DFT results

crystal  space group  system  functional  remark  result
CdGa2Pt2  P-3m1  -  HSE06  -  density of electronic states g(E) within roughly 0.2 eV on either side of the Fermi level 0.295 states/eV per atom
BaCuIrNi  R3m  -0.8% isotropic strain within the (0001) plane  r²SCAN+rVV10  -  density of electronic states g(E) within roughly 0.2 eV on either side of the Fermi level 0.495 states/eV per atom; energy difference ΔE with respect to the unstrained lattice 2.609 meV per atom; direction-averaged in-plane stress σip (positive for tension) -2.573 GPa
CoCu2La  R3m  -  PBEsol  -  density of electronic states g(E) within roughly 0.2 eV on either side of the Fermi level 0.882 states/eV per atom; average Fermi velocity 2.918 10⁵ m/s; arithmetic mean of the Voigt and Reuss shear moduli 30.31 GPa; Hill Young's modulus EH 81.36 GPa; C11 164.9 GPa; C12 52.51 GPa
AsNdORu  P4/nmm  -  r2SCAN  doubtful: the cell isn't fully relaxed  density of electronic states g(E) within roughly 0.2 eV on either side of the Fermi level 0.279 states/eV per atom; spin polarization around the Fermi energy 15.04 %; maximum local spin moment 2.703 μB
Cl6PbRh  R-3m  -  HSE06  -  density of electronic states g(E) within roughly 0.2 eV on either side of the Fermi level 0.364 states/eV per atom
AgCuRhTa  F-43m  -  HSE06  -  density of electronic states g(E) within roughly 0.2 eV on either side of the Fermi level 0.756 states/eV per atom; average Fermi velocity 3.411 10⁵ m/s
SnGe4  R3m  +1.6% uniaxial strain along [0001], other dimensions held  HSE06  -  density of electronic states g(E) within roughly 0.2 eV on either side of the Fermi level 0.021 states/eV per atom; energy difference ΔE with respect to the unstrained lattice 2.790 meV per atom; stress along the uniaxial loading direction (positive for tension) 2.165 GPa
AuTa  P21/m  at the lattice parameters of VAu  HSE06  doubtful  density of electronic states g(E) within roughly 0.2 eV on either side of the Fermi level 0.535 states/eV per atom
Ti3Pt2PdIn2Al  Amm2  -  r2SCAN  doubtful: the average over energy may be far from the value at the Fermi level itself, and can even change the other way  density of electronic states g(E) within roughly 0.2 eV on either side of the Fermi level 0.592 states/eV per atom
CdNi2Ga  P4/mmm  on the lattice of MgNi2Ga  HSE06  -  density of electronic states g(E) within roughly 0.2 eV on either side of the Fermi level 0.377 states/eV per atom; average Fermi velocity 7.358 10⁵ m/s
Ta2W5  R-3m  -  r²SCAN+SOC  -  density of electronic states g(E) within roughly 0.2 eV on either side of the Fermi level 0.345 states/eV per atom
Au3GeS4  I-42m  -  HSE06  -  density of electronic states g(E) within roughly 0.2 eV on either side of the Fermi level 0.549 states/eV per atom; arithmetic mean of the Voigt and Reuss shear moduli 17.07 GPa; Hill Young's modulus EH 47.65 GPa; C11 86.15 GPa; C12 76.33 GPa; C13 67.50 GPa
Zr2S2SeTe  P3m1  on the lattice of Pt2S2SeTe  r2SCAN  -  density of electronic states g(E) within roughly 0.2 eV on either side of the Fermi level 0.174 states/eV per atom
AuGaSr4  P4/mmm  -  WC  -  density of electronic states g(E) within roughly 0.2 eV on either side of the Fermi level 0.870 states/eV per atom
BiLa2  I4/mmm  -  r2SCAN  -  density of electronic states g(E) within roughly 0.2 eV on either side of the Fermi level 1.252 states/eV per atom
Al5IrTi2  C222  -  WC  -  density of electronic states g(E) within roughly 0.2 eV on either side of the Fermi level 0.523 states/eV per atom